| formula | case | theory | remark | ¹⁷O quadrupole coupling C_Q (eQV_zz/h) [MHz] |
|---|---|---|---|---|
| amorphous form of InGaZnO<sub>4</sub> | O atom (bonded to 1 In, 1 Ga and 2 Zn; 3.52 Å from the defect) at an O vacancy (charge 0; the missing O was bonded to 2 In and 1 Zn; nearest metals Zn at 1.7 Å, In at 1.8 Å, In at 2.2 Å, Zn at 2.7 Å and Zn at 3.1 Å) | LAK on r2SCAN geometries | such values missed their lab check; a learned potential made the glass | -2.63 |